First-principles data

crystal, space group, system, method, remark, result
C, Fd-3m, "O on C's site, charge +2, atom: O with 4 C at 1.67 Å, part of the defect", HSE06 ΔSCF on r2SCAN geometries, "such values missed their lab check; less sure, as charge may have moved towards the hole", core-level O 1s binding-energy shift (relative to interstitial O at charge 0) 4.66 eV
interface model of orthorhombic Hf0.5Zr0.5O2(100) on a-SiO2, -, O atom (bonded to 2 Hf at 1.99 to 2.54 Å and 1 Zr at 2.04 Å; 2.7 Å from the defect's centre; 3.1 Å into the orthorhombic Hf0.5Zr0.5O2 from the interface) at an O vacancy (charge -2; 5.7 Å into the orthorhombic Hf0.5Zr0.5O2 from the interface) in a stack, PBEsol ΔSCF on HSE06 geometries, atoms' shifts narrowly missed their lab check; one small model of the interface; the alloy is an ordered stand-in, core-level O 1s binding-energy shift (relative to the mean line inside the orthorhombic Hf0.5Zr0.5O2 without the defect) -0.84 eV; initial-state part of the O 1s shift (relative to the mean line inside the orthorhombic Hf0.5Zr0.5O2 without the defect) -0.61 eV; final-state (screening) part of the O 1s shift (relative to the mean line inside the orthorhombic Hf0.5Zr0.5O2 without the defect) -0.23 eV
amorphous GaZnO_x (Ga/Zn = 2/1), -, "O atom (neighbours Ga at 1.80 Å (which has 4 O), Zn at 1.92 Å (4 O), Zn at 1.93 Å (5 O)), defect-free, melt-quenched sample 2", r2SCAN ΔSCF, not checked against measurements; a learned potential made the glass, core-level O 1s binding-energy shift (relative to its element's mean in the defect-free film) -0.62 eV
amorphous Al2O3 capacitor with TiN(001) electrodes, -, O atom (bonded to 4 Al at 1.89 to 2.03 Å; 3.9 Å into the amorphous Al2O3 from the electrode's outer plane) in a stack, LAK ΔSCF on r2SCAN geometries, "atoms' shifts narrowly missed their lab check; one small model of the interface; the stack has a lower, rebuilt form; the shift's zero is unsure by a few tenths of an eV", core-level O 1s binding-energy shift (relative to the mean line 3 to 5.5 Å from the metal in the amorphous Al2O3) 0.10 eV
amorphous InGaZnO4, -, "O atom (neighbours Ga at 1.80 Å (which has 4 O), Zn at 1.87 Å (4 O), In at 2.20 Å (6 O); 3.53 Å from the defect) at an O vacancy (charge 0; the missing O was bonded to 1 Ga and 2 Zn; nearest metals Zn at 1.8 Å, Zn at 2.4 Å, Ga at 3.5 Å, Zn at 3.6 Å and Zn at 3.6 Å)", HSE06 ΔSCF on r2SCAN geometries, not checked against measurements; a learned potential made the glass; it may ionize in a larger cell; includes a lasting rearrangement of the glass, core-level O 1s binding-energy shift (relative to its element's mean in the defect-free film) -0.42 eV
quartz (silicon dioxide), P3221, "pair made of arsenic replacing silicon and germanium replacing silicon, charge +1, atom: O with 1 As at 1.68 Å and 1 Ge at 1.80 Å, 1.7 Å from the defect", PBEsol ΔSCF on r2SCAN geometries, such values missed their lab check, core-level O 1s binding-energy shift (relative to the perfect crystal) 1.75 eV
"(2×2)-O/Ru(0001) (0.25 ML, hcp hollow)", -, "O atom (bonded to C, and to Ru of the surface) of intact adsorbed CO2, surface concentration Γ = 0.99 nm⁻²", r2SCAN ΔSCF on r2SCAN+rVV10 geometries, not checked against measurements, "core-level O 1s binding-energy shift (relative to O bonded to C in gaseous CO2, after adding the adsorbate-free surface's work function) -1.87 eV; initial-state part of the O 1s shift (relative to O bonded to C in gaseous CO2, after adding the adsorbate-free surface's work function) 1.22 eV; final-state (screening) part of the O 1s shift (relative to O bonded to C in gaseous CO2, after adding the adsorbate-free surface's work function) -3.09 eV"
Si(001) with an overlayer of SiO2 (model 3), -, "O atom (bonded to 2 Si at 1.61 to 1.68 Å with an angle of 131°; 3.1 Å from the defect's centre; 1.5 Å into the amorphous SiO2 from the interface) at a Si dangling bond (backed by three Si, a centre of the Pb family) (charge -1; 0.7 Å into the Si from the interface) in a stack", HSE06 ΔSCF, atoms' shifts narrowly missed their lab check; one small model of the interface, core-level O 1s binding-energy shift (relative to the mean line inside the amorphous SiO2 without the defect) -1.53 eV
clean (111) surface of copper, -, "O atom (bonded to H and C, and to Cu of the surface) of intact adsorbed EtOH, surface concentration Γ = 1.14 nm⁻²", RPBE ΔSCF on r2SCAN+rVV10 geometries, not checked against measurements, "core-level O 1s binding-energy shift (relative to O bonded to H and C in gaseous EtOH, after adding the adsorbate-free surface's work function) -1.06 eV"
amorphous In-Ga-Zn-O (In:Ga:Zn = 2:1:1), -, "O atom (neighbours Ga at 1.92 Å (which has 4 O), In at 2.11 Å (5 O), In at 2.17 Å (5 O), In at 2.27 Å (6 O)), defect-free, melt-quenched sample 5", LAK ΔSCF on r2SCAN geometries, not checked against measurements; a learned potential made the glass, core-level O 1s binding-energy shift (relative to its element's mean in the defect-free film) 0.52 eV
wurtzite zinc(II) oxide, P63mc, "pair made of silicon replacing zinc and a zinc vacancy, charge 0, atom: O with 3 Zn at 1.88 to 1.89 Å, 2.1 Å from the defect", PBEsol ΔSCF on r2SCAN geometries, such values missed their lab check, core-level O 1s binding-energy shift (relative to the perfect crystal) -1.19 eV
a-Al2O3/a-SiO2 stack, -, O atom (bonded to 1 Si at 1.61 Å and 1 Al at 1.72 Å with an angle of 122°; 4.0 Å from the defect's centre; 0.8 Å into the amorphous SiO2 from the interface) at interstitial H (charge -1; 0.3 Å into the amorphous SiO2 from the interface) in a stack, PBEsol ΔSCF on HSE06 geometries, atoms' shifts narrowly missed their lab check; one small model of the interface; includes a wider rearrangement of the stack; atoms move off their sites; includes this model's interface dipole; not converged with the cell's size, core-level O 1s binding-energy shift (relative to the mean line inside the amorphous Al2O3 without the defect) -1.08 eV; initial-state part of the O 1s shift (relative to the mean line inside the amorphous Al2O3 without the defect) -1.38 eV
amorphous In-Ga-Zn-O (In:Ga:Zn = 1:2:1), -, "O atom (neighbours In at 2.05 Å (which has 5 O), In at 2.11 Å (5 O), In at 2.14 Å (4 O); 3.02 Å from the defect) at an O vacancy (charge 0; the missing O was bonded to 1 In and 2 Ga; nearest metals In at 1.6 Å, Ga at 1.7 Å, Ga at 2.9 Å, In at 3.1 Å and Zn at 3.4 Å)", r2SCAN ΔSCF, not checked against measurements; a learned potential made the glass; includes a lasting rearrangement of the glass, core-level O 1s binding-energy shift (relative to its element's mean in the defect-free film) -1.14 eV
amorphous SiO2 between Pt(111) electrodes, -, O atom (bonded to 2 Si at 1.62 to 1.64 Å with an angle of 132°; 3.7 Å into the amorphous SiO2 from the electrode's outer plane) in a stack, PBEsol ΔSCF on r2SCAN geometries, "atoms' shifts narrowly missed their lab check; one small model of the interface; the stack has a lower, rebuilt form; the shift's zero is unsure by a few tenths of an eV", core-level O 1s binding-energy shift (relative to the mean line 3 to 5.5 Å from the metal in the amorphous SiO2) -0.42 eV; initial-state part of the O 1s shift (relative to the mean line 3 to 5.5 Å from the metal in the amorphous SiO2) -0.13 eV; final-state (screening) part of the O 1s shift (relative to the mean line 3 to 5.5 Å from the metal in the amorphous SiO2) -0.29 eV
amorphous In2O3, -, "O atom (neighbours In at 2.09 Å (which has 6 O), In at 2.15 Å (5 O), In at 2.17 Å (5 O), In at 2.22 Å (6 O)), defect-free, quenched sample 4", r2SCAN ΔSCF, not checked against measurements; a learned potential made the glass, core-level O 1s binding-energy shift (relative to its element's mean in the defect-free film) 0.08 eV
amorphous In-Ga-Zn oxide (In:Ga:Zn = 3:2:1), -, "O atom (neighbours In at 2.13 Å (which has 4 O), In at 2.25 Å (5 O), In at 2.27 Å (5 O), In at 2.39 Å (6 O), In at 2.63 Å (4 O); 3.08 Å from the defect) at an O vacancy holding one H (charge -1; as H on metal; the missing O was bonded to 2 In and 1 Zn; nearest metals In at 2.0 Å, Zn at 2.3 Å, In at 2.5 Å, Ga at 2.8 Å and Ga at 3.4 Å)", LAK ΔSCF on r2SCAN geometries, "not checked against measurements; a learned potential made the glass; it may ionize in a larger cell; metals trap two of the electrons, and in HSE06 such forms are almost never as stable as charge +1; without the cell's charged background, about 0.2 eV higher per unit of positive charge", core-level O 1s binding-energy shift (relative to its element's mean in the defect-free film) -0.67 eV
SiO2-capped Si0.75Ge0.25(001) pseudomorphically strained to silicon, -, O atom (bonded to 2 Si at 1.59 to 1.74 Å with an angle of 125°; 3.4 Å from the defect's centre; 1.4 Å into the amorphous SiO2 from the interface) at an O vacancy with added F (charge -1; 3.8 Å into the amorphous SiO2 from the interface) in a stack, HSE06 ΔSCF, atoms' shifts narrowly missed their lab check; one small model of the interface; the alloy is an ordered stand-in, core-level O 1s binding-energy shift (relative to the mean line inside the amorphous SiO2 without the defect) -2.09 eV
HZO (HfZrO4), Pc, "pair made of fluorine replacing oxygen and an oxygen vacancy, polar orthorhombic phase, Hf and Zr in alternate (001) planes, charge +1, on the O site with 2 Hf at 2.12 to 2.24 Å and 2 Zr at 2.15 to 2.26 Å and the O site with 2 Hf at 2.04 to 2.13 Å and 1 Zr at 2.17 Å, atom: O with 2 Hf at 2.11 to 2.15 Å and 2 Zr at 2.18 to 2.23 Å, 2.7 Å from the defect", r2SCAN ΔSCF, such values missed their lab check, core-level O 1s binding-energy shift (relative to the same site in the perfect crystal) 0.35 eV; core-level O 1s binding-energy shift (relative to the mean over O's sites in the perfect crystal) 0.57 eV; initial-state part of the O 1s shift (relative to the same site in the perfect crystal) 0.40 eV; final-state (screening) part of the O 1s shift (relative to the same site in the perfect crystal) -0.05 eV
amorphous In-Ga-Zn-O (In:Ga:Zn = 4:2:3), -, "O atom (of a hydroxyl; neighbours Ga at 1.84 Å (which has 4 O), Zn at 1.93 Å (4 O); H at 1.039 Å; 1.04 Å from the defect) at interstitial H (charge -1; as a hydroxyl; nearest metals Ga at 2.2 Å, Zn at 2.2 Å, Ga at 2.5 Å, Zn at 2.6 Å and In at 3.1 Å)", LAK ΔSCF on r2SCAN geometries, "a learned potential made the glass; metals trap two of the electrons, and in HSE06 such forms are almost never as stable as charge +1; includes a lasting rearrangement of the glass; without the cell's charged background, about 0.2 eV higher per unit of positive charge", core-level O 1s binding-energy shift (relative to its element's mean in the defect-free film) 0.62 eV
amorphous In-Ga-Zn-O (In:Ga:Zn = 1:3:2), -, "O atom (of a hydroxyl; neighbours Ga at 1.86 Å (which has 4 O), Ga at 1.87 Å (4 O); H at 1.046 Å; 1.05 Å from the defect) at interstitial H (charge -1; as a hydroxyl; nearest metals Ga at 2.4 Å, Ga at 2.4 Å, In at 2.6 Å, In at 2.6 Å and Ga at 3.0 Å)", LAK ΔSCF on r2SCAN geometries, "a learned potential made the glass; it may ionize in a larger cell; metals trap two of the electrons, and in HSE06 such forms are almost never as stable as charge +1; without the cell's charged background, about 0.2 eV higher per unit of positive charge", core-level O 1s binding-energy shift (relative to its element's mean in the defect-free film) 1.39 eV
clean C54 TiSi2(001) surface, -, "O atom (bonded to H and C, and to Ti of the surface) of intact adsorbed hexafluoroacetylacetone (enol), surface concentration Γ = 0.64 nm⁻²", PBEsol ΔSCF on r2SCAN+rVV10 geometries, "not checked against measurements; the thin slab distorts; the surface is metastable, as it has a lower form", "core-level O 1s binding-energy shift (relative to O bonded to H and C in gaseous Hhfac, after adding the adsorbate-free surface's work function) -2.37 eV"
Si(001)/nitrided SiO2/HfO2 stack, -, O atom (bonded to 2 Si at 1.62 to 1.63 Å with an angle of 123°; 2.1 Å into the amorphous SiO2 from the Si/SiO2 interface at the channel's upper face) in a stack, HSE06 ΔSCF, atoms' shifts narrowly missed their lab check; one small model of the interface, core-level O 1s binding-energy shift (relative to the mean line inside the amorphous SiO2 on the channel's upper face) -0.26 eV
amorphous In-Ga-Zn oxide (In:Ga:Zn = 3:1:2), -, "O atom (neighbours Zn at 2.01 Å (which has 5 O), In at 2.06 Å (4 O), In at 2.10 Å (6 O); 2.47 Å from the defect) at an O vacancy holding one H (charge +1; as H on metal; the missing O was bonded to 3 In and 1 Zn; nearest metals Zn at 1.8 Å, In at 2.1 Å, In at 2.5 Å, In at 2.6 Å and Zn at 3.6 Å)", HSE06 ΔSCF on r2SCAN geometries, "not checked against measurements; a learned potential made the glass; without the cell's charged background, about 0.2 eV higher per unit of positive charge", core-level O 1s binding-energy shift (relative to its element's mean in the defect-free film) -0.53 eV
a-Al2O3/a-InGaZnO4 stack, -, "O atom (bonded to 1 H at 0.97 Å, 1 Al at 1.94 Å, 1 Cu at 2.09 Å and 1 Ga at 2.10 Å; bonded to the added H and Cu; 0.7 Å into the amorphous InGaZnO4 from the interface) at Cu on Ga's site with added H (charge 0; spin moment 1 μB; 1.6 Å into the amorphous InGaZnO4 from the interface) in a stack", HSE06 ΔSCF, atoms' shifts narrowly missed their lab check; one small model of the interface; the mean of any spin-split line, core-level O 1s binding-energy shift (relative to the same atom without the defect) 1.69 eV